formula	symmetry	method	principal component of the electric field gradient at the strontium site [×10²¹ V/m²]	EFG asymmetry (Sr)	absolute value of eQV_zz/h at the strontium nucleus [MHz]	highest ν_NQR(Sr) [MHz]	principal component of the electric field gradient at the yttrium site [×10²¹ V/m²]	EFG asymmetry (Y)
RuY₃Sr	P6₃/mmc	r2SCAN meta-GGA	-1.75	0.00	12.9	2.15	-5.89	0.67